Computed values

Formula, Symmetry, System, Method, Remark, Result
4H-SiC, P63mc, "Gd on Si's site, on the 2a site with 4 C neighbours at a mean 1.88 Å", DD-RSH-CAM, this method missed its lab check; 4f levels left out, transition level above valence band (+1/0) 0.47 eV; transition level below conduction band (+1/0) 2.87 eV; transition level above valence band (0/-1) 0.99 eV; transition level below conduction band (0/-1) 2.35 eV
monoclinic hafnium oxide, -, "rhenium incorporated on the hafnium sublattice, net magnetization 0 μB (q = -3), 1 μB (q = -4), metastable geometry for q = -3", HSE, one charge is never the lowest (negative U); a lower electronic state was found, transition level above valence band (-3/-4) 4.31 eV; transition level below conduction band (-3/-4) 1.41 eV
β-Si3N4, P63/m, "vacancy of N next to a vacancy of Si, on the N site with 3 Si neighbours at a mean 1.73 Å, net spin 2 μB at charge +1 and 1 μB at charge 0", DD-r²SCAN, -, transition level above valence band (+1/0) 1.61 eV; transition level below conduction band (+1/0) 5.34 eV